NbFe4Au in F-43m | PBEsol+DMFT | theoretical energy band gap: 0.00 eV
BeZnS<sub>2</sub> in Pmn2<sub>1</sub> | SevenNet-l3i5 (machine-learned potential) (remark: without LO-TO splitting) | maximum zone-center phonon frequency (no LO-TO splitting): 567 cm^-1
Cu<sub>2</sub>STe in P-4m2, +2.4% biaxial strain in the (100) plane | HSE06 | theoretical energy band gap: 0.00 eV
ScIn2N3 in Imm2 | PET-OMAD-S (machine-learned potential) | bulk elastic modulus: 134 GPa
Y2SbTe in R-3m | r2SCAN | E<sub>form</sub>: -1.53 eV atom⁻¹
In<sub>5</sub>P<sub>4</sub>Sb in I-4m2, -2% biaxial strain in the (001) plane | SCAN | theoretical energy band gap: 0.23 eV
Sc2TeS2 in Cc | HSE06 | atomic volume: 23.6 Å3/atom
kagome FeGe, +3% biaxial strain in the (10-10) plane | LDA | average DOS within approximately ±0.2 eV of the Fermi level: 0.902 states/eV per atom | spin polarisation near the Fermi level: -11.49 % | maximum spin magnetic moment on a single atom: 2.038 μ_B [measured: unstrained FeGe (hexagonal, P6/mmm): ordered moment = 1.7 μB (for Fe, neutron diffraction)]
Y<sub>2</sub>ZnPt<sub>3</sub> in R-3m | PBEsol | average DOS within approximately ±0.2 eV of the Fermi level: 0.472 states/eV per atom | polycrystalline shear modulus in the Voigt-Reuss-Hill approximation: 64.91 GPa | Hill Young's modulus E<sub>H</sub>: 170.9 GPa | C<sub>11</sub>: 282.6 GPa | C<sub>12</sub>: 87.86 GPa | C<sub>13</sub>: 97.49 GPa
PtAl<sub>4</sub>Si in R-3m | HSE06 (remark: doubtful: it includes the strain energy of another functional's geometry) | E<sub>form</sub>: -0.52 eV atom⁻¹
SrPtGe2 in R-3m | PBEsol | atomic volume: 21.3 Å3/atom
ZnHgTe2 in P3m1 | r2SCAN+SOC | atomic volume: 31.8 Å3/atom
Tl<sub>6</sub>Si<sub>5</sub> in R-3c | PBEsol | E<sub>form</sub>: 0.48 eV atom⁻¹
HfAuCu<sub>4</sub> in F-43m | HSE06 | atomic volume: 13.9 Å3/atom
YMoN<sub>3</sub> in Cmcm | SevenNet-l3i5 (machine-learned potential) | E<sub>form</sub>: -0.93 eV atom⁻¹
W<sub>3</sub>HfSe<sub>4</sub>Te<sub>4</sub> in Pmm2 | rVV10 | bulk elastic modulus: 42 GPa